Hf4SSe7 (Pm, No. 6), Nb on the Hf site (NbHf) (site 3 of 4), on 1 of 8 sublattice sites / HISS (remark: doubtful) / total spin magnetic moment of the cell 1 μB / maximum spin magnetic moment on a single atom 0.731 μB
VMoAs4 (Cm, No. 8), Sn on the As site (Sn_{As}) (next to 3 As, 2 Mo and 1 V), on 1 of 24 sublattice sites / DFT (LDA) / DOS within ~0.4 eV of E_F 0.458 states/eV per atom
HfNi2Si2 (I4/mmm, No. 139), W on the Hf site (WHf), on 1 of 9 sublattice sites / HSE12s / DOS within ~0.4 eV of E_F 0.317 states/eV per atom
Y2Pt8P (Cm) / optB88-vdW / DOS within ~0.4 eV of E_F 0.451 states/eV per atom